DFT results

PBE run on Au2Cu in P-3m1, Zn substituting for Cu, 1 in 9 finished: a-axis lattice constant = 2.895 Å, c-axis lattice parameter = 6.742 Å, average bond length at the dopant site (12 nearest neighbors) = 2.817 Å, ΔV/V (per-atom volumes) = 0.441 %